DFT results

Formula, Method, Remark, Adsorption free energy in the harmonic approximation at 200 °C and 10 Pa [eV], Adsorption free energy in the harmonic approximation at 300 °C and 10 Pa [eV], Adsorption free energy in the harmonic approximation at 400 °C and 10 Pa [eV]
C₂H₄ adsorbed on the Mo(111) surface, optB88-vdW//rev-vdW-DF2, the same calculation in rev-vdW-DF2 missed its lab check on binding energies, -0.31, -0.06, 0.18